Ru-Sn compound RuSn₄ [#68], (110) surface plane, film thickness 11.0 Å by MS0 -> work function 4.31 eV